Crystal	Symmetry	Case	Method	Near-Fermi-level density of states (DOS, window half-width ≈ 0.4 eV) [states/eV per atom]
BaPdN	P4$_{2}$/mmc, No. 131	N-site O, 1 in 8	HSEsol	0.364